compound & system & method & remark & average net atomic charge (Bader) per Si atom bonded to it before the recoil is applied [e] \\
\hline
(111)-oriented Si slab with each top Si atom singly terminated by H & recoil ejection of H from the surface, outermost H atom held by 1 H-Si bond to the surface, recoil direction 50° from the outward normal with random open azimuth, 1.15 nm² cell, 0 K & DFT (r2SCAN) & Bader's method divides the host's own bonds unreliably & 0.66 \\